DFT (PBEsol) predicts that a (11-20) slab of SnInCu6 (P-6m2) (13.6 Å film) has a surface energy γ of 1.22 J/m^2.
HSE12s gives a (010) slab of W2ZrHfC4 (C2/m) (4.7 Å film) (remark: doubtful: it includes the strain energy of another functional's geometry) a surface energy γ of 3.29 J/m^2.
r2SCAN meta-GGA gives a (100) slab of Ru3Nb (I4/mmm) (7.7 Å film) a surface energy γ of 2.87 J/m^2.
HISS predicts that the (110) surface of LiPF6 (Fm-3m) (12.9 Å film) (remark: doubtful: it includes the strain energy of another functional's geometry) has a surface energy γ of 0.20 J/m^2.
DFT-LDA gives a (11-20) slab of Ga3In2AsSb4 (R3m) (4.4 Å film) (remark: doubtful: it includes the strain energy of another functional's geometry) a surface energy γ of 0.52 J/m^2.
mBEEF gives the (010) surface of AuAg4Al (Cmmm) (12.5 Å film) (remark: doubtful: it includes the strain energy of another functional's geometry) a surface energy γ of 0.85 J/m^2.
DFT-LDA gives a (100) slab of AlIr2TiY (I-4m2) (8.0 Å film) (remark: doubtful: it includes the strain energy of another functional's geometry) a surface energy γ of 2.09 J/m^2.
DFT-LDA predicts that a (10-10) slab of Al3Cu3Ni2 (P-62m) (16.8 Å film) (remark: doubtful: it includes the strain energy of another functional's geometry) has a surface energy γ of 2.25 J/m^2.
AM05 predicts that a (100) slab of SnGaAu3 (P21/m) (10.9 Å film) (remark: doubtful: it includes the strain energy of another functional's geometry) has a surface energy γ of 0.56 J/m^2.
PET-OMAD-S (machine-learned potential) gives a (10-10) slab of GaIn2AgSc4 (R-3m) (7.0 Å film) a surface energy γ of 1.26 J/m^2.
r²SCAN+SOC predicts that a (101) slab of PdRh4Ta5 (P4/mmm) (5.6 Å film) (remark: doubtful: it includes the strain energy of another functional's geometry) has a surface energy γ of 2.73 J/m^2.
DFT (PBEsol) gives the (001) surface of FePt2 (I41/amd) (17.2 Å film) a surface energy γ of 2.60 J/m^2.
r²SCAN+D4 gives a (11-20) slab of Zn2CdS3 (R3m) (7.8 Å film) a surface energy γ of 0.53 J/m^2.
r²SCAN+D3(BJ) predicts that a (010) slab of Ga5InMg6 (C2/m) (12.9 Å film) (remark: doubtful: it includes the strain energy of another functional's geometry) has a surface energy γ of 0.94 J/m^2.
DFT (PBEsol) predicts that a (001) slab of Sn2In5 (C2/m) (7.4 Å film) has a surface energy γ of 0.48 J/m^2.
PET-OMat-S (machine-learned potential) gives a (11-20) slab of Cu2YLaSi2 (P-3m1) (4.1 Å film) (remark: doubtful: the cells may differ in a second way, such as a distortion that only some of them made, so their differences needn't come from the stated change) a surface energy γ of 1.25 J/m^2.
r2SCAN meta-GGA predicts that a (110) slab of Pd3Hf5 (P4/mmm) (9.1 Å film) has a surface energy γ of 1.84 J/m^2.
PBEsol+D3(BJ) predicts that a (010) slab of SnSr2O2S2 (C2/m) (9.5 Å film) (remark: doubtful: it includes the strain energy of another functional's geometry) has a surface energy γ of 1.12 J/m^2.
DFT (PBEsol) gives a (110) slab of Pd2Pt3 (I4/mmm) (5.8 Å film) a surface energy γ of 2.14 J/m^2.
HSE06 hybrid DFT predicts that a (110) slab of C1b RhMnSb (10.6 Å film) (remark: doubtful: it includes the strain energy of another functional's geometry) has a surface energy γ of 1.14 J/m^2.
MACE-MPA-0 (machine-learned potential) predicts that a (110) slab of iron disilicide (FeSi2) (P4/mmm) (9.5 Å film) has a surface energy γ of 1.59 J/m^2.
r2SCAN meta-GGA predicts that a (10-10) slab of GaZnNi4Hf2 (P-3m1) (10.5 Å film) has a surface energy γ of 2.55 J/m^2.
HSE06 hybrid DFT gives a (110) slab of Ba2PoMnO6 (Fm-3m) (8.7 Å film) (remark: not the ground state; doubtful: it includes the strain energy of another functional's geometry) a surface energy γ of 1.13 J/m^2.
r2SCAN meta-GGA gives the (001) surface of Au2Cu3Al2 (C2/m) (6.3 Å film) a surface energy γ of 1.21 J/m^2.